First-principles data

- CaI2O8 (space group P-1): r²SCAN V/N 13 A^3/atom
- tetragonal Nb2TiGe2 (space group P4/mbm), nonmagnetic calculation: r²SCAN shear modulus 108 GPa, tensile modulus 270 GPa